Calculations on the gas-phase reaction Rh(CH2CHCH2)3 + CH3CH2OH → Rh(CH2CHCH2)2(CH3CH2O) + CH3CHCH2 with transition-state theory with Eckart tunneling on r²SCAN-D4//ωB97X-D3(BJ) (remark: the same calculation in ωB97M-V missed its lab check on rates) yield a log10 k at 100 °C (high-pressure limit, k in cm³ molecule⁻¹ s⁻¹) of -19.7, a log10 k at 200 °C (high-pressure limit, k in cm³ molecule⁻¹ s⁻¹) of -18.8, a log10 k at 300 °C (high-pressure limit, k in cm³ molecule⁻¹ s⁻¹) of -18.2 and a log10 k at 400 °C (high-pressure limit, k in cm³ molecule⁻¹ s⁻¹) of -17.8. With HSE06, we obtain for substitutional F at the O site in low-density amorphous InGaZnO4 (ρ = 5.24 g/cm³) (site: O, original bonds: O–Ga 1.81 Å, O–Ga 1.86 Å, O–Zn 2.00 Å) (remark: a learned potential made the glass; not checked against measurements; one site in one model) a Fermi level, counted upwards from the conduction band minimum, at which the ion takes two electrons and parts into a neutral O vacancy and a distant ion (charge +1) of 0.41 eV. With r²SCAN+rVV10, we obtain for the reaction O-Ti(NEtMe)3* + H2O → O-Ti(NEtMe)2(OH)* + HNEtMe (co-reactant's ligand exchange; following O-H* + Ti(NEtMe)4 → O-Ti(NEtMe)3* + HNEtMe; the grafted Ti is bonded to one O of the surface) on hydroxylated (001) surface of anatase TiO2, bearing 4.7 terminal OH groups per square nanometre (1.28 nm² surface cell) (remark: the saddle covers only a later part of the step; the starting surface has a lower form) a Bader charge of the reacting Ti atom at the transition state of 2.15 e and a Bader charge of the reacting N atom at the transition state of -1.09 e. Calculations on zinc blende AlN with C on 4.17% of the anion sites and O on 4.17% of the anion sites (stress-free, Al48C2N44O2 cell) with HSE06 on r²SCAN+rVV10 geometries (remark: not checked against measurements) yield an energy difference from the wurtzite phase, E − E_wurtzite of 52.8 meV per formula unit. Calculations on the band of the skeletal bend at CH bonded to two C and Hf (mixed with the skeletal bend at C bonded to three C and Hf; Hf-C stretch of CH bonded to two C and Hf; the 3rd highest in wavenumber of 3 such; one mode per cell) at the reacting site after the step O-H* + Hf(MeCp)2Me(OMe) → O-Hf(MeCp)Me(OMe)* + MeCpH on (101) surface of α-cristobalite SiO2 with 4.9 Q³ silanols/nm² (cell area 1.6 nm²) with GGA-PBEsol (remark: not checked against measurements; the product may have lower forms; rough, from few k-points) yield an infrared intensity per cell, sum of the two in-plane polarizations of 4.6 km/mol. Calculations on single Cs atom on freestanding 1H-WS2 monolayer with two adjacent S vacancies in the top S layer with HSE06+rVV10 on r²SCAN+rVV10 geometries (remark: not checked against measurements) yield a permeation barrier through the sheet from the upper side, relative to the adsorption site where the atom lands of 12.88 eV and a through-layer migration barrier for an atom landing on the lower face, relative to its landing site of 12.52 eV. Calculations on an Si2=N• dangling bond near the Si3N4/Si(001) interface (1.6 Å into the amorphous Si3N4 from interface 2, total charge -1, reaction: N-H → bare N + H in a nearby bond) with r²SCAN (remark: one path at one site in one model; the bonds that change differ from those named; not checked against measurements) yield an energy of the transition state relative to the neutral passivated site alone and an electron at the conduction edge of Si of 2.84 eV. Calculations on the band of the bend of SiH bonded to Si (mixed with the bend of SiH bonded to three Si; one mode per cell) at the reacting site after the step SiH2Cl* → SiH* + HCl(g) (at two bonded surface atoms (Si-SiH2Cl and Si-H)) on otherwise hydrogen-covered silicon (110) face (cell area 1.3 nm²) with r²SCAN+rVV10 (remark: not checked against measurements; the product may have lower forms) yield an IR intensity per cell with the field normal to the surface of 2.8 km/mol. Calculations on an added O atom (bonded to 3 W at 2.07 to 2.19 Å and 2 Hf at 2.28 to 2.78 Å; 1.3 Å outside the electrode's outer plane) at interstitial O (1.3 Å outside the electrode's outer plane) in a stack of m-HfO2(010) between two W(110) contacts (5.6 extra O/nm²) with PBEsol ΔSCF on r²SCAN geometries (remark: atoms' shifts narrowly missed their lab check; one small model of the interface; the oxide's binding energies are probably too high) yield an O 1s CEBE (zero at EF, scale calibrated to one measured line) of 531.37 eV. Calculations on a normal Si-O bond close to the Si(001)/Si4O5N2 interface (1.4 Å into the amorphous Si4O5N2 from interface 1, total charge 0, reaction: among the atoms of Si-O + H2, a step that breaks H-H and forms Si-H and O-H) with RPBE (remark: one path at one site in one model; the products have a lower arrangement; not checked against measurements) yield a reaction energy, ΔE of 1.87 eV. Calculations on an O atom (neighbours Ga at 1.89 Å (which has 4 O), Zn at 2.00 Å (4 O), Zn at 2.03 Å (4 O), Zn at 2.11 Å (5 O)) in amorphous Ga-Zn-O with Ga:Zn = 1:5 (quenched, defect-free, sample ID 3, 1 eV broadening applied, energy calibrant: measured ZnO peak) with r²SCAN with half a core hole (remark: not checked against measurements; a learned potential made the glass) yield a peak absorption cross section at the oxygen K edge (1st peak out of 2) of 1.37 Mb and an O K-edge XAS intensity at the top of peak 2 of 2 (as a cross section) of 0.67 Mb. Calculations on an O atom (bonded to 2 Ga and 2 Zn; to 2 Ga and 1 Zn without the defect; 2.83 Å from the defect) at an O vacancy holding one H (charge -1; as H on metal; the missing O was bonded to 3 Ga; nearest metals Ga at 1.8 Å, Ga at 1.8 Å, Ga at 2.5 Å, Ga at 3.4 Å and Ga at 3.7 Å) in amorphous Ga-Zn oxide (Ga:Zn = 5:1) with HSE06 on r²SCAN geometries (remark: such values missed their lab check; a learned potential made the glass; metals trap two of the electrons; the sign means little, as η is near 1) yield a ¹⁷O C_Q of -3.26 MHz. Calculations on Sc on Hf's site next to Zr on Hf's site in HfO2 (space group Pca21) (charge 0, spin 1/2, about C1 symmetry, nucleus: Sc with 7 O at 2.11 to 2.30 Å, part of the defect, 2.16 Å from the atom with the most spin) with r²SCAN on HSE06 geometries (remark: not checked against measurements; the electron may be partly the host's own) yield a CQ(⁴⁵Sc) of 8.76 MHz. With PBE0-D3(BJ) on r²SCAN+rVV10 geometries, we obtain for the reaction Si-O + HF → Si-F + H-O of one molecule with one Si-O bond in a-CaMgSi2O6 (one representative site, d(Si–O) = 1.65 Å, ∠Si–O–Si = 121°, attacked Si bound to 4 O, leaving O to 2 Si) (remark: barely checked against measurements; a learned potential made the glass; other bonds change too; probably about 0.2 eV too low, to judge by coupled cluster on molecules; the search is unsure in glasses with a metal) a relative TS energy ΔETS (w.r.t. the gas-phase reactant and guest-free glass) of 1.06 eV. Calculations on a Ga atom (bonded to 5 O; 2.78 Å from the defect) at interstitial H (charge -1; as a hydroxyl; nearest metals In at 2.6 Å, In at 2.6 Å, In at 2.6 Å, Ga at 2.8 Å and In at 2.9 Å) in amorphous In-Ga oxide (In:Ga = 2:1) with HSE06 on r²SCAN geometries (remark: such values missed their lab check; a learned potential made the glass; it may ionize in a larger cell; metals trap two of the electrons, and in HSE06 such forms are almost never as stable as charge +1) yield a C_Q(⁷¹Ga) of -6.8 MHz. Calculations on the (S_O + In_Ga) complex in β-Ga2O3 (charge +1, spin 1/2, on the O site with 3 Ga at a mean 1.91 Å and the Ga site with 6 O at a mean 2.00 Å, about C1 symmetry, nucleus: In with 5 O at 2.06 to 2.18 Å and 1 S at 2.53 Å, part of the defect, 2.53 Å from the atom with the most spin) with HSE06 (remark: this charge is never the stable one; the isotropic part lacks core polarization) yield a ¹¹⁵In HFC tensor principal value closest to zero of 41.9 MHz, a ¹¹⁵In A-tensor principal component (middle in magnitude) of 43.8 MHz and an A(¹¹⁵In) principal value (largest in magnitude) of 112 MHz. With r²SCAN ΔSCF on r²SCAN+rVV10 geometries, we obtain for a C atom (in C3H9Si; bonded to 3 H and Si; one of 3 alike) of reacted SiMe3Cl (split into C3H9FSi (with F from the slab, with no bond to the surface) and Cl (on Ga)) on GaN(10-10), with one F on each top Ga and one H on each top N (adsorption density 1.01 nm⁻²) (remark: its lab check passed, but had no case like this; other products may be lower) a C 1s binding energy (referenced to the vacuum level of the adsorbate-free surface, calibrated to one measured line) of 289.89 eV. Calculations on an F atom (in F5W; bonded to W; accepting an H bond from O; one of 4 alike) of the adsorbed product of the step O-H* + WF6 → O-WF5* + HF on Ge(100)-(2×1):H,OH with one of each on every dimer and all OH along the same edge of the row (adsorption density 0.78 nm⁻²) with PBEsol ΔSCF on r²SCAN+rVV10 geometries (remark: not checked against measurements; the product may have lower forms; less sure, as electrons probably drifted into a level that the hole pulls down) yield a ΔBE(F 1s) vs. F bonded to W in WF6(g) of -3.10 eV. Calculations on Cl interstitial in an Ru(0001)/amorphous HfO2/Ru(0001) stack (separation of 1.8 Å from the electrode's top atomic plane facing interface 1, areal concentration 10.5×10¹³ cm⁻²) with r²SCAN (remark: one site in one model; not checked against measurements) yield a defect formation energy, EF set by the metal electrode, μ from the total energy of the Cl2 molecule of -1.66 eV. With LAK ΔSCF on r²SCAN geometries, we obtain for an O atom (bonded to 1 Si at 1.61 Å and 1 Ti at 1.89 Å with an angle of 116°; 4.2 Å from the defect's centre; 1.9 Å into the amorphous SiO2 from the electrode's outer plane) at La on Si's site (2.9 Å into the amorphous SiO2 from the electrode's outer plane) in a stack of amorphous SiO2 between TiN(001) electrodes with 1.7 more O per nm² (remark: atoms' shifts narrowly missed their lab check; one small model of the interface; atoms move off their sites; the shift's zero is unsure by a few tenths of an eV) a shift in the oxygen 1s core-electron binding energy from its mean between 3 and 5.5 Å from the metal in defect-free amorphous SiO2 of -2.63 eV. With r²SCAN with semicore states, we obtain for an O atom (bonded to 2 In and 1 Ga at 1.86 to 2.12 Å) in amorphous In-Ga-O with In:Ga = 1:2 (sample 6, generated by quenching, no defect introduced) (remark: such values missed their lab check; a learned potential made the glass) a ¹⁷O C_Q of 5.45 MHz. Calculations on a metal-ferroelectric-metal stack of (001)-oriented P4mm PbZr0.5Ti0.5O3 and Cu(001) electrodes at zero bias (16 cation planes thick, ending in (Zr,Ti)O2 below and PbO above, ordered alloy, fcc Cu strained to fit the film, single domain, polarized toward the top interface, planes counted from the interface that the polarization points away from) with r²SCAN+rVV10 (remark: not checked against measurements) yield a polar cation–anion off-centring along the film normal in cation layer 13 of 0.35 Å, a polar cation–anion off-centring along the film normal in cation layer 14 of 0.45 Å, a polar cation–anion off-centring along the film normal in cation layer 15 of 0.35 Å and a polar cation–anion off-centring along the film normal in cation layer 16 of 0.56 Å. Calculations on F at a vacancy trap on the N sublattice of Ti2AlN (space group #194) (F coordinated by 6 Ti) with r²SCAN (remark: rough, from a coarse k-mesh) yield a V_rel of 1.0 Å3. With r²SCAN+rVV10, we obtain for the etch step *Al + *NH2 + HBr(g) → *Al-Br + NH3(g) (HBr turning NH2 into NH3; once the site has reacted with 1 HBr) on AlN(10-10) surface with one terminal Al-F bond per top-layer Al and one terminal N-H bond per top-layer N (0.93 nm² surface cell) (remark: not checked against measurements; includes the relief of any strain from the step before; the reference surface relaxed to a lower form) a net energy change from isolated reactants to isolated products of 0.56 eV and a ΔE (separated reactants → adsorbed products) of 2.48 eV.